Task: estimate the MACE-MPA-0 (machine-learned potential) result for Hf1 Se2 (space group P4₂/nmc).
Answer: volume 24.0 Å³ per atom

Q: What does DFT-PBEsol give for O5 Sb1 Ta1 (space group I4mm)?
A: The volume is 18.5 Å³ per atom.